DFT results

| Formula | Space group | Case | Theory | Remark | Result |
|---|---|---|---|---|---|
| PdLaSi2 | Cmcm | - | optB88-vdW | - | density of states within about 0.4 eV of the Fermi level 0.415 states/eV per atom |
| Ir9HfSc2 | P4/mmm | copper replacing iridium (site 1 of 4), 1 in 18 | DFT-PBEsol | - | density of states within about 0.4 eV of the Fermi level 0.864 states/eV per atom |
| Bi2VZr3Hf3 | P31m | - | EV93 | doubtful: the average over energy may be far from the value at the Fermi level itself, and can even change the other way | density of states within about 0.4 eV of the Fermi level 0.800 states/eV per atom |
| Zn3Cu2Ca | P6/mmm | neutral zinc-site vacancy, 36-atom cell | DFT-PBEsol | - | density of states within about 0.4 eV of the Fermi level 0.453 states/eV per atom |
| Sn2TiS6 | P-31m | antimony replacing tin, 16.7% Sb | DFT (LDA) | - | density of states within about 0.4 eV of the Fermi level 0.268 states/eV per atom |
| V3P | Pm-3n | arsenic replacing phosphorus, 1 in 8 | DFT-PBEsol | - | density of states within about 0.4 eV of the Fermi level 0.788 states/eV per atom |
| TiZrSe4 | P2/m | bismuth replacing selenium (next to 2 Ti and 1 Zr), 12.5% Bi | DFT (LDA) | - | density of states within about 0.4 eV of the Fermi level 0.468 states/eV per atom |
| PtRh2Zr5 | Fmmm | neutral boron interstitial, 32-atom cell | r2SCAN+SOC | - | density of states within about 0.4 eV of the Fermi level 0.997 states/eV per atom |
| Al4CuCo3 | P4/mmm | neutral copper-on-aluminum antisite (8-fold site), 32-atom cell | WC | - | density of states within about 0.4 eV of the Fermi level 0.451 states/eV per atom |
| Al12W2NbTi | Pmmm | neutral tungsten-on-aluminum antisite (site 1 of 6), 32-atom cell | HSE03 | - | density of states within about 0.4 eV of the Fermi level 0.267 states/eV per atom |
| Pd2TeSe6 | P-31m | lead replacing palladium, 1 in 6 | DFT-HSE06 | - | density of states within about 0.4 eV of the Fermi level 0.309 states/eV per atom |
| HfNb2C2 | C2/m | Zr substituting for Hf, 1 in 7 | DFT (LDA) | - | density of states within about 0.4 eV of the Fermi level 0.342 states/eV per atom |
| Zr3SSe4Te | P3m1 | phosphorus replacing sulfur, 1 in 4 | DFT (LDA) | doubtful: the average over energy may be far from the value at the Fermi level itself, and can even change the other way | density of states within about 0.4 eV of the Fermi level 0.177 states/eV per atom |
| TiPtS4 | P-3m1 | neutral Pt interstitial, 24-atom cell | rev-vdW-DF2 | - | density of states within about 0.4 eV of the Fermi level 0.365 states/eV per atom |
| RhFe5Hf6 | C2/m | cobalt replacing iron (site 2 of 3), 1 in 10 | vdW-DF-C09 | - | density of states within about 0.4 eV of the Fermi level 0.667 states/eV per atom; spin polarisation near the Fermi level 21.78 %; net spin moment of the cell 2.812 μB; largest spin moment on one atom 0.805 μB |
| TiTa5C5Si | Cm | oxygen replacing carbon (site 4 of 5), 6.67% O | DFT-r2SCAN | - | density of states within about 0.4 eV of the Fermi level 0.350 states/eV per atom |
| HgCr2Se4 | Fd-3m | neutral Se-on-Hg antisite, 28-atom cell | DFT-PBEsol | - | density of states within about 0.4 eV of the Fermi level 0.246 states/eV per atom; spin polarisation near the Fermi level 59.67 %; net spin moment of the cell 23.95 μB; largest spin moment on one atom 2.909 μB |
| W2CaB6 | Immm | aluminum replacing boron (8-fold site), 1 in 18 | optB88-vdW | - | density of states within about 0.4 eV of the Fermi level 0.304 states/eV per atom |
| In2AgAu2 | Pmmn | neutral gold-site vacancy (next to 2 Ag and 6 In), 30-atom cell | DFT-r2SCAN | - | density of states within about 0.4 eV of the Fermi level 0.333 states/eV per atom |
| hP12-WB2 | P63/mmc | selenium replacing boron (site 3 of 3), 1 in 32 | DFT-PBEsol | - | density of states within about 0.4 eV of the Fermi level 0.270 states/eV per atom |
| Al4Ba | I4/mmm | potassium replacing barium, 20% K | DFT (LDA) | - | density of states within about 0.4 eV of the Fermi level 0.283 states/eV per atom |
| Ni8Co3Fe | P-31m | - | r2SCAN+rVV10 | - | density of states within about 0.4 eV of the Fermi level 0.925 states/eV per atom; spin polarisation near the Fermi level -67.70 %; largest spin moment on one atom 3.087 μB |
| Pt4CaGe2 | P42/mnm | neutral interstitial germanium, 28-atom cell | DFT-HSE06 | - | density of states within about 0.4 eV of the Fermi level 0.301 states/eV per atom |
| cubic V3Si | - | chromium replacing vanadium, 4.17% Cr | mBEEF | doubtful: the cells may differ in a second way, such as a distortion that only some of them made, so their differences needn't come from the stated change | density of states within about 0.4 eV of the Fermi level 1.164 states/eV per atom |